Simulation summary

Formula & Space group & Case & Method & Remark & Substitution energy [eV] \\
\hline
In2Al3Sb5 & Cm & Ga substituting for In, 1 in 6 & DFT (r2SCAN) & - & 0.03 \\
Cd4Hg2S3Se3 & Pmm2 & As_Se center (site 1 of 3), 1 in every 6 substituted & hybrid DFT (HSE06) & doubtful: it includes the strain energy of another functional's geometry & 2.41 \\
beta-Ti3Au & - & Mn_Ti center, 1 in every 24 substituted & DFT (PBEsol) & - & 0.33 \\
NiAs-type AlAs & - & Ni_Al center, 1 in every 18 substituted & DFT (PBEsol) & - & 0.66 \\
CuSiO3 & Pmma & Ca_Cu center, 1 in every 8 substituted & mBEEF & not the ground state; doubtful: it includes the strain energy of another functional's geometry & -4.80 \\
LaPtBN & P4/nmm & Y_La center, 1 in every 8 substituted & AM05 & doubtful: it includes the strain energy of another functional's geometry & -0.07 \\
Nb2GaC & R-3m & In_Ga center, 1 in every 7 substituted & vdW-DF3-opt2 & - & 0.50 \\
Zr3SSe3Te2 & P3m1 & P_Te center (site 1 of 2), 1 in every 8 substituted & MACE-MPA-0 (machine-learned potential) & doubtful: it includes the strain energy of another functional's geometry & 0.94 \\
θ-TaN & P-6m2 & Al substituting for Ta, 1 in 18 & hybrid DFT (HSE06) & - & 3.29 \\
δ-WN & - & Zr_W center, 1 in every 18 substituted & r2SCAN+SOC & - & -3.84 \\
CrB-type ScSi & Cmcm & Ir_Si center, 1 in every 14 substituted & DFT (LDA) & doubtful: it includes the strain energy of another functional's geometry & 0.54 \\
Hg2ZnSTe2 & I-4m2 & Sb_S center, 1 in every 5 substituted & AM05 & doubtful: it includes the strain energy of another functional's geometry & 0.82 \\
ZrTaSe4 & P-3m1 & Br_Se center (next to 3 Ta), 1 in every 16 substituted & PET-OMat-S (machine-learned potential) & doubtful: it includes the strain energy of another functional's geometry & -0.61 \\
Mg2PdGa8 & Cmmm & Cd_Ga center (site 1 of 3), 1 in every 24 substituted & DFT (PBEsol) & - & 0.14 \\
CoSn2 & I4/mcm & Pb_Sn center, 1 in every 16 substituted & hybrid DFT (HSE06) & - & 0.65 \\
ordered In0.25Ga0.75As0.5Sb0.5 & C2 & Cd_Ga center (site 2 of 2), 1 in every 12 substituted & DFT (PBEsol) & - & 0.71 \\
Mg2PtGaO6 & R3 & Ge substituting for Ga, 1 in 4 & hybrid DFT (HSE06) & - & -1.21 \\
ordered Ga0.5Al0.5Bi & R3m & Te_Bi center (next to 3 Al and 1 Ga), 1 in every 14 substituted & hybrid DFT (HSE06) & doubtful: it includes the strain energy of another functional's geometry & -0.26 \\
ordered CdSe0.375Te0.625 & Cm & Mn_Cd center (site 5 of 5), 1 in every 16 substituted & rMS-RPBEl & doubtful: it includes the strain energy of another functional's geometry & 0.05 \\
RuZn4 & I4/m & Al_Zn center, 1 in every 20 substituted & DFT (r2SCAN) & - & -0.66 \\
Ti3AlC2 & P6_3/mmc & S_C center, 1 in every 16 substituted & hybrid DFT (HSE06) & - & 0.27 \\
MgHfBi & I4/mmm & Ti_Hf center, 1 in every 10 substituted & PET-OMat-S (machine-learned potential) & - & 0.07 \\
ordered In0.75Al0.25As0.25Sb0.75 & Amm2 & S_As center, 1 in every 4 substituted & optPBE-vdW & - & -0.36 \\
MoPt2Si3 & Pmc21 & Ag substituting for Pt (10-fold site), 1 in 8 & DFT (LDA) & doubtful: it includes the strain energy of another functional's geometry & 2.04 \\